Simulation summary

r²SCAN run on Pt2CaO4 (space group P42/mmc), (210) slab, Ca termination above 2 O (out of PtO4), CaPt (out of CaPt2), PtO2 (out of PtO4) and Ca finished: vacuum work function = 2.37 eV
r2SCAN+rVV10 run on Ti2CrS6 (space group C2/m), (20-1) slab, 3 S termination above CrTi2 finished: vacuum work function = 6.58 eV
r²SCAN run on UTeS (space group Pnma), (001) slab, Te termination above U finished: vacuum work function = 5.85 eV
r²SCAN run on Ba4RhO6 (space group R-3c), (10-11) surface, ending in half a plane of Rh over 2 O finished: vacuum work function = 3.65 eV
r²SCAN run on FeCo3Ga4 (space group P4/mmm), (001) surface, ending in half a plane of Fe over Ga finished: vacuum work function = 4.01 eV
r²SCAN run on Er5Ge3C (space group P63/mcm), (10-11) slab, Er termination above ErGe finished: vacuum work function = 3.03 eV
r²SCAN run on AlPrGe (space group I41md), (101) slab, Pr termination above Al finished: vacuum work function = 2.98 eV
r²SCAN run on Ta3NiS6 (space group P6322), (0001) slab, Ni termination above 3 S finished: vacuum work function = 3.99 eV
r²SCAN run on Zr9Mo4O3 (space group P63/mmc), (11-20) surface, ending in Mo over Zr3Mo2O finished: vacuum work function = 3.46 eV
r²SCAN run on FeCo3Ga2 (space group P-3m1), (0001) surface, ending in Co over Ga finished: vacuum work function = 4.05 eV
r²SCAN run on Ni2La3Ge4 (space group C2/m), (010) slab, Ni2La3Ge4 termination above Ni2La3Ge4 finished: vacuum work function = 3.46 eV
r²SCAN run on In5CaO8 (space group F-43m), (111) slab, a half layer of In termination above Ca finished: vacuum work function = 4.42 eV
r²SCAN run on Pt2Ca5 (space group C2/c), (001) slab, Ca termination above CaPt finished: vacuum work function = 2.79 eV
r²SCAN run on Hf6Rh7Al16 (space group Fm-3m), (100) surface, ending in 4 Al over Hf4Rh3 finished: vacuum work function = 4.11 eV
r²SCAN run on Cu2Mg3Sr2 (space group C2/m), (001) slab, Cu termination above Sr finished: vacuum work function = 2.63 eV
r²SCAN run on LaCr2Si2C (space group P4/mmm), (001) surface, ending in Si over Cr2C finished: vacuum work function = 4.63 eV
r²SCAN run on OsAl (space group Pm-3m), (100) surface, ending in half a plane of Al over Os finished: vacuum work function = 4.10 eV
r²SCAN run on FeTa8 (space group I4/mmm), (110) slab, Ta2Fe termination above 3 Ta finished: vacuum work function = 4.49 eV
r2SCAN+rVV10 run on HgGeSe (space group C2/m), (001) slab, HgSe termination above Ge finished: vacuum work function = 4.55 eV
r²SCAN run on Cu3Au-type Cu3Pt, (100) slab, 2 Cu termination above PtCu finished: vacuum work function = 4.58 eV
r²SCAN run on LaRhIn5 (space group P4/mmm), (101) surface, ending in In over In and RhIn finished: vacuum work function = 4.12 eV
r²SCAN run on PdCo8 (space group I4/mmm), (110) slab, 3 Co termination above 3 Co finished: vacuum work function = 4.32 eV
r²SCAN run on InPdSr (space group Pnma), (100) slab, Sr termination above In finished: vacuum work function = 2.42 eV
r²SCAN run on AuLuSi (space group P-6m2), (10-10) slab, a half layer of Lu termination above Au finished: vacuum work function = 2.70 eV
r²SCAN run on Al9Ni3La (space group R32), (10-11) slab, a half layer of Al termination above Al and Ni finished: vacuum work function = 3.97 eV
r²SCAN run on Ta5As4 (space group I4/m), (310) slab, As (out of TaAs) termination above Ta, As, Ta (out of TaAs) and Ta finished: vacuum work function = 3.84 eV
r²SCAN run on Ba7Al13 (space group P-3m1), (10-10) surface, ending in Ba (out of Ba3Al) over 2 Al finished: vacuum work function = 2.52 eV
r²SCAN run on AlHf4Si4 (space group C2/m), (010) slab, AlHf4Si4 termination above AlHf4Si4 finished: vacuum work function = 4.33 eV
r²SCAN run on TaBa2O4 (space group I4/mmm), (103) slab, O termination above O and Ba finished: vacuum work function = 3.11 eV
r²SCAN run on Al16Ir7Sc6 (space group Fm-3m), (110) slab, 2 Al termination above 2 Sc finished: vacuum work function = 4.09 eV
r²SCAN run on Sc4SiSe3 (space group I4/mmm), (001) slab, Sc2SiSe termination above Sc finished: vacuum work function = 3.64 eV
r²SCAN run on CuZr6Te2 (space group P-62m), (11-20) slab, Zr termination above 2 Zr finished: vacuum work function = 3.66 eV